formula; symmetry; system; theory; remark; result
hydroxylated monoclinic HfO2(001), with 7.6 bridging OH per nm², then modified (OH replaced by F: 0.9 per nm²); -; recoil ejection of Hf from the surface, kick along the outward normal to the Hf atom, which has 5 Hf-O and 1 Hf-F bonds to the surface and lies 1.75 Å below the highest atom, 1.06 nm² cell at 0 K; HSE06 on r2SCAN geometries; not checked against measurements; unrelaxed binding energy of Hf (cost of removal as a neutral atom, all atoms fixed) 25.16 eV
alpha-quartz SiO2; P3221; Al on Si's site next to interstitial F, net spin 1 μB at charge +1 and 0 μB at charge 0; HISS; "the same atoms are lower as another defect; such values missed their lab check"; "vertical emission energy for radiative electron capture at charge state +1 6.64 eV; vertical excitation energy from the VBM to the defect level, initial charge state +1 2.33 eV"
a-InGaZnO4 at a low density of 5.53 g/cm³; -; "O atom (neighbours Ga at 1.88 Å (which has 4 O), In at 2.04 Å (4 O), In at 2.07 Å (5 O); 2.35 Å from the defect) at an O vacancy (charge +2; the missing O was bonded to 2 In and 1 Ga; nearest metals In at 2.1 Å, In at 2.5 Å, Ga at 2.6 Å, Ga at 3.2 Å and Zn at 3.6 Å), broadened by 1 eV, energy scale aligned to the experimental peak of ZnO"; r2SCAN with half a core hole; "not checked against measurements; a learned potential made the glass; includes a lasting rearrangement of the glass"; "O K-edge absorption intensity at the top of peak 1 of 3 (as a cross section) 1.22 Mb; O K-edge absorption cross section at the 2nd of 3 peaks 0.89 Mb; O K-edge XANES peak cross-section (peak 3 of 3) 0.65 Mb"
clean β-Ga2O3(010) surface; -; "Cl atom (bonded to 2 Ga of the surface; one of 2 alike) of reacted SiCl4 (split into Cl2Si (on O) and 2 × Cl (on Ga)), areal coverage of 0.73 per square nanometer"; r2SCAN+rVV10; "the surface is metastable, as it has a lower form; other products may be lower"; "shortest adsorbate–surface Cl–Ga distance 2.28 Å; max. Cl-Ga bond length (adsorbate-substrate) 2.40 Å; height above the topmost non-hydrogen atom of the adsorbate-free surface 1.6 Å"
CuAu-I ordered In0.5Ga0.5As; No. 115; iron dopant on a gallium site, ordered phase of the alloy, minimum-energy defect configuration at each q; HSE06; not checked against measurements; "(0/-1) charge transition level above the VBM at -1.5% hydrostatic volume change 0.222 eV; (0/-1) charge transition level above the VBM at +1.5% hydrostatic volume change 0.205 eV; (0/-1) charge transition level above the VBM at -2% biaxial strain in the (001) plane 0.173 eV; (0/-1) charge transition level above the VBM at +2% biaxial strain in the (001) plane 0.208 eV; (0/-1) charge transition level relative to the valence band maximum, -1% strain from uniaxial stress along [100] (tetragonal cell) 0.167 eV; (0/-1) charge transition level relative to the valence band maximum, +1% strain from uniaxial stress along [100] (tetragonal cell) 0.187 eV"
dimerized Si(100) slab (2×1 reconstruction, one terminal H per dimer atom); -; band of the antisymmetric C-H stretch of CH3 bonded to C (4 modes per cell) at the reacting site after the step Si-H* + Hf(MeCp)2Me(OMe) → Si-Hf(MeCp)2(OMe)* + CH4, 1.2 nm² surface cell; PBEsol; the product may have lower forms; mean length of the bonds involved in the stretch 1.103 Å
SiH2I2(a) → SiH2I(a) + I(a) on the Si-terminated (110) face of Mo5Si3; -; -; harmonic transition-state theory on r2SCAN+rVV10//rev-vdW-DF2; "the same calculation in rev-vdW-DF2 missed its lab check on barriers; the barrier may be too low, as DFT didn't follow the whole path; it probably has a faster way to split"; "log₁₀ of the forward rate constant k_f (s⁻¹) at 200 °C 8.2; log₁₀ of the forward rate constant k_f (s⁻¹) at 300 °C 9.0; log₁₀ of the forward rate constant k_f (s⁻¹) at 400 °C 9.6; log10 of the reverse rate constant in s⁻¹ at 300 °C, per site at unit coverages 0.6; log10 of the reactive sticking probability at 300 °C 0.0"
polar orthorhombic (Pca21) HfO2 with Sc on 6.25% of the cation sites and compensating vacancies on 1.56% of the O sites; -; biaxially strained (+3%) (111) film, single Hf30Sc2O63 SQS, coherent polarization reversal by exchange of the polar and nonpolar spacer layers; r2SCAN+rVV10; not checked against measurements; "ferroelectric switching barrier 52.1 meV per formula unit; end-point energy difference of the switching path (final minus initial) at fixed dopant arrangement 0.0 meV per formula unit; P_s along c (ΔP/2) 39.6 μC/cm2; spontaneous polarisation normal to the film surface, P_s,⊥ 22.2 μC/cm2"
clean Co(0001) surface; -; "surface Co atom (bonded to H and 9 Co, and to O of the adsorbate; 0.1 Å above the adsorbate-free surface's top heavy atom) beside the adsorbed product of the step OH* → O* + H* (earlier: OH is adsorbed alone), areal coverage of 1.19 per square nanometer"; RPBE ΔSCF on r2SCAN+rVV10 geometries; "the product may have lower forms; about the mean of a spin-split line"; ΔBE(Co 2p3/2) vs. the substrate peak -0.03 eV
Ga-Zn-O in the amorphous phase (Ga:Zn at. ratio 5:1); -; "O atom (bonded to 3 Ga; to 4 Ga without the defect; 2.77 Å from the defect) at an O vacancy (charge +2; the missing O was bonded to 3 Ga; nearest metals Ga at 2.6 Å, Ga at 2.7 Å, Ga at 2.8 Å, Ga at 3.0 Å and Ga at 3.4 Å)"; r²SCAN; "not checked against measurements; a learned potential made the glass; without the cell's charged background, about 0.2 eV higher per unit of positive charge; with the core hole its sign may differ"; "initial-state chemical shift of the O 1s binding energy from its mean in the defect-free film 0.37 eV; O 1s binding energy shift without final-state effects, relative to the same atom in the absence of the defect -0.47 eV"
outward diffusion of B at the stepped Ir(211) surface; -; 1.4 B atoms/nm², from its most stable site up to 2.15 Å deep to that on the surface; BEEF-vdW on rescaled rev-vdW-DF2 geometries; "not checked against measurements; the saddle leads to a state with a displaced host atom"; overall ΔE‡ (no ZPE correction) 0.62 eV
RhAl; Pm-3m; Ge on Al's site; optB86b-vdW on r2SCAN geometries; not checked against measurements; solution energy of Ge relative to bulk Ge and bulk Al 1.79 eV